Computed values

orthorhombic RbCa23BiZr3O32 in Amm2 was studied in r2SCAN0, where its volume equals 15 Å³/atom. Within r2SCAN, against HSE06's band edges, an O monovacancy in orthorhombic La2TiO5 is found to have a O vacancy's donor level below the conduction-band bottom of 1.05 eV and a defect's deepest level, from the nearer band edge of 1.05 eV. tetragonal Th2Co2In in P4/mbm was studied in r2SCAN, where its volume equals 22 Å³/atom. Within r2SCAN+rVV10, tetragonal Ba2TeCl2 in I4/mmm is found to have a density of 4.60 g/cm³, an energy above competing phases of 133 meV/atom and a cohesive energy of 4.45 eV/atom. monoclinic Cu2CdSiS4 in C2/m was studied in r2SCAN+rVV10, where its magnetic moment equals 0.0 μB/atom. the (010) triclinic Li2V4O11 surface in P-1 was studied in r2SCAN+U+rVV10 (remark: perhaps lowered by a distortion), where its surface energy equals 0.3 J/m2. hexagonal TiCd3 in P6_3/mmc was studied in r2SCAN, where its shear modulus equals 20 GPa and its Young's modulus equals 56 GPa. Within r2SCAN+rVV10, ZrTi4MoO13 in C2/m is found to have a density of 4.29 g/cm³ and a cohesive energy of 6.74 eV/atom. orthorhombic ReRh in Pmma was studied in PBEsol, where its shear modulus equals 207 GPa and its Young's modulus equals 521 GPa. monoclinic ZnV3O8 in C2/c was studied in r2SCAN+U, where its formation energy equals -2.3 eV/atom. Within r2SCAN, a neutral N monovacancy in triclinic Sc2Ti6WN9 in P1 (N-rich) is found to have a formation energy of 0.9 eV. Within r2SCAN, hexagonal LuAu3Sc2O6 in P6_3/mcm (remark: with spin-orbit coupling) is found to have an energy above competing phases of 49 meV/atom. Within HSE06+D3, LuAlTe3 in R3m is found to have a formation energy of -1.0 eV/atom. trigonal Ba10(AsO4)6(O2) in P-3 was studied in r2SCAN, where its formation energy equals -2.5 eV/atom. Within r2SCAN, orthorhombic YbPtInGa in Pnma is found to have a bulk modulus of 90 GPa. the (21-30) hexagonal Zr5CN4 surface in P6_3/mmc was studied in r2SCAN, where its work function equals 2.8 eV. Within r2SCAN+rVV10, the (001) orthorhombic Cs2CuAu2 surface in Cmce is found to have a surface energy of 0.4 J/m2. Within G₀W₀@r2SCAN, Ge7Si in P-43m (start: r²SCAN) is found to have a least direct gap by G0W0 from r2SCAN of 1.22 eV and an excess of the least direct gap over the band gap by G0W0 from r2SCAN of 0.33 eV. Within r2SCAN, a neutral Ti monovacancy in tetragonal TiNiRh2 in P4_2/mmc is found to have a change of the net moment by a vacancy of 0.00 μB. Within HSE06, Rb5CoSe4 in Cmc21 is found to have a calculated band gap of 1.8 eV. monoclinic Zr8GeSi7 in C2 was studied in r2SCAN, where its formation energy equals -1.0 eV/atom. TlSmMo2O8 in Pbcn was studied in r2SCAN+rVV10, where its formation energy equals -2.5 eV/atom. monoclinic GdMg11Si12O35N in Pm was studied in r2SCAN (remark: the magnetic order is undecided), where its magnetic moment equals 0.1 μB/atom. triclinic Ba6Cm2Mo3O18 in P-1 was studied in r2SCAN+U, where its volume equals 16 Å³/atom.